DFT results

According to TM, SrGaB2S3O3 in P1 (remark: doubtful: it includes the strain energy of another functional's geometry) has a mixing energy relative to SrGaB₂O₆ and SrGaB₂S₆ in the R3̄ structure of -49.90 meV per atom.
At the r2SCAN level, SrGaB2S5O in P1 (remark: doubtful: the cell and its end members may not have kept one structure) shows a mixing energy relative to SrGaB₂O₆ and SrGaB₂S₆ in the R3̄ structure of -38.56 meV per atom.